Simulation summary

HSE06 predicts that the vacancy–zinc complex (VSi–ZnSi) in elemental silicon (in its lowest form at each charge) (remark: the spin is unsure; it may have changed its form) has a formation energy change ΔE_form at the VBM for defect charge -2 and a -1.5% hydrostatic change in cell volume of -220 meV and a strain-induced shift in formation energy for the lowest-energy defect orientation, uniaxial stress along [110], -1% strain, q = -2, EF = E_VBM of -295 meV.
RPBE//rev-vdW-DF2 predicts that the reaction AlCl4* → AlCl3* + Cl* on Al-terminated θ-CuAl2(001) has a barrier height from the adsorbed reactant to the transition state of 0.18 eV.
r2SCAN+rVV10 predicts that Si2H6 adsorbed on bare RuAl(110) (coverage 1.00 per nm², reacted: split into 2 × SiH (on Ru) and 4 × H (on Ru), 4 Si-H and 1 Si-Si bonds opened) (remark: this method missed its lab check) has an adsorption energy with surface reaction, referenced to the gas-phase molecule (exothermic negative) of -7.01 eV.
HSE06 predicts that N on As's site next to a vacancy of Ga in zinc-blende GaAs [F-43m] (charge -2, spin 1/2, about C1 symmetry, nucleus: As with 3 Ga at 2.43 to 2.47 Å, 3.52 Å from the atom with the most spin) (remark: the isotropic part lacks core polarization; in a test radical the isotropic part was over 25% off the all-electron value) has a ⁷⁵As hyperfine principal component A1 (ordered by increasing magnitude) of 309 MHz, a ⁷⁵As hyperfine principal component A2 (ordered by magnitude) of 314 MHz and a largest-magnitude principal value of the ⁷⁵As hyperfine tensor of 543 MHz.
harmonic transition-state theory on optB88-vdW//rev-vdW-DF2 gives dissociation of adsorbed N2H4 into 2 adsorbed NH2 on Ir(111) (remark: the same calculation in rev-vdW-DF2 missed its lab check on barriers) a log10 of the forward rate coefficient in s⁻¹ at 200 °C of 11.5, a log10 of the forward rate coefficient in s⁻¹ at 300 °C of 11.8, a log10 of the forward rate coefficient in s⁻¹ at 400 °C of 12.0, a log10 of the reverse reaction rate per site in s⁻¹ at unit coverages and 300 °C of 1.5 and a log10 γ at 300 °C, γ = reaction probability per gas-surface collision of 0.0.
ωB97M-V//r2SCAN+rVV10 predicts that the reaction N-H* + ZrCp(NMe2)3 → N-Zr(C5H5)(NMe2)2* + HNMe2 (first ligand exchange) on AlN (10-10) surface, NH2:Al = 1:1 and H:N = 1:1 in the top layer, NH2 on Al and H on N (0.93 nm² cell) (remark: r2SCAN+rVV10 missed its lab check on barriers; includes a rearrangement after desorption) has a maximum uphill energy along the full pathway through desorption, from any state to any later one of 0.99 eV.
PBEsol gives Ga diffusion along the Σ7 (321)[-111] symmetric tilt grain boundary in fcc Al (remark: the same calculation in r2SCAN missed its lab check) a Q along [-111] (formation + migration) of 0.89 eV and a Q along [1-45] (formation + migration) of 0.89 eV.
rev-vdW-DF2 gives POCl3 on an otherwise clean Cu(111) surface (coverage 1.14 per nm², reacted: split into POCl2 (on Cu) and Cl (on Cu), 1 P-Cl bond opened) (remark: the same calculation in r2SCAN+rVV10 missed its lab check; other products may be lower) an adsorption energy with surface reaction, referenced to the gas-phase molecule (exothermic negative) of -2.15 eV.
ωB97X-D3(BJ) gives gaseous Si(CH2SiMe3)F3⁺ (doublet, cation of: trifluoro(trimethylsilylmethyl)silane) a Hirshfeld atomic spin population of each F of 0.00.
PBEsol on HSE06 geometries predicts that a nickel interstitial defect (Ni_i) in monoclinic hafnium(IV) oxide [P21/c] (charge +1, spin 1/2, about Ci symmetry, nucleus: Hf with 7 O at 2.04 to 2.25 Å, 3.78 Å from the atom with the most spin, mean of 2 alike) (remark: hardly checked against measurements for such a metal; the isotropic part lacks core polarization) has an isotropic hyperfine coupling constant of ¹⁷⁷Hf of 1.28 MHz and a ¹⁷⁷Hf dipolar HFC A_dip (A∥ = A_iso + 2A_dip) of 0.50 MHz.
LAK on r2SCAN geometries predicts that an O atom (bonded to 2 In and 1 Zn; 3.27 Å from the defect) at interstitial H (charge +1; as a hydroxyl; nearest metals Ga at 2.4 Å, In at 2.7 Å, Zn at 2.9 Å, In at 2.9 Å and Zn at 3.2 Å) in amorphous InGaZnO4 with a low mass density of 4.75 g cm⁻³ (remark: such values missed their lab check; a learned potential made the glass; the sign means little, as η is near 1) has an oxygen-17 quadrupolar coupling C_Q of -4.64 MHz.
r2SCAN+rVV10 with HSE06 band edges gives Ta on Ge's site in alpha-GeSe [Pnma] a zero-phonon line (ZPL) for electron capture at q = +1 of 0.80 eV.